Nb₄PdIn (Cmmm) / vdW-DF-cx / density of states within about 0.4 eV of the Fermi level: 0.749 states/eV per atom
PtRhCo₈ (P2₁/m), 2/2 superlattice / PBEsol / volume: 11.3 Å³/atom
PdAuSn8 (P2/c), 2 + 2 superlattice / r2SCAN / density: 8.377 g/cm³ / mean distance to the nearest neighbour: 2.828 Å / lattice constant a: 6.700 Å / lattice constant b: 13.02 Å / lattice constant c: 6.517 Å / β of the conventional cell: 119.1 °
TiPtCuAu (I-4m2) / SevenNet-l3i5 (machine-learned potential) / energy of formation: -0.48 eV/atom
PbZnSeTe, nanosheet, bilayer, one layer rotated by 180°, Se directly above Te / LDA (remark: doubtful) / ionization energy: 5.61 eV
Ti₃Ge (Cmcm) / PBEsol / density of states within about 0.4 eV of the Fermi level: 0.982 states/eV per atom
MgZnSe2 (Cmmm), 1 + 1 superlattice / HSE06 / hole mass (harmonic mean over directions): 0.653 m_e
CdAs₂ (I4₁22) / r2SCAN / shear modulus (Hill average): 22.30 GPa / Young's modulus (Hill average): 57.42 GPa / elastic constant C11: 53.10 GPa / elastic constant C12: 39.05 GPa / elastic constant C13: 34.32 GPa / elastic constant C33: 92.74 GPa
TaNbN2 (Pmm2), 1 + 1 superlattice / SCAN+rVV10 (remark: doubtful: it includes the strain energy of another functional's geometry) / energy of formation: -1.39 eV/atom
ordered InAs₀.₅P₀.₅ (P4/nmm), 2/2 superlattice / MACE-MPA-0 (machine-learned potential) / volume: 22.3 Å³/atom
Al₂S₂Te (I4₁md) / r2SCAN (remark: doubtful: two programs disagree under PBEsol) / volume: 25.7 Å³/atom
BaCa₂Zn₂In₂ (R-3m) / HSEsol / calculated band gap: 0.00 eV
ordered TaMo₁.₅W₁.₅ (Pmmn), 2/2 superlattice / PBEsol / elastic Debye temperature: 373.6 K
BaSrCaMgCd₂Sb₂As₂ (Cm), 2/2 superlattice / HSE06 / energy of formation: -0.89 eV/atom
Mn₂Ga₂Se₅, nanosheet, two monolayers in the same orientation, selenium above gallium / rVV10 / density of states within about 0.2 eV of the Fermi level: 0.284 states/eV per atom / largest spin moment on one atom: 4.263 μB / binding energy of the two layers: 0.346 J/m²
LuCrO₄ (I4₁/amd) / mTASK / density of states within about 0.4 eV of the Fermi level: 0.305 states/eV per atom / spin polarisation near the Fermi level: 100 % / largest spin moment on one atom: 1.193 μB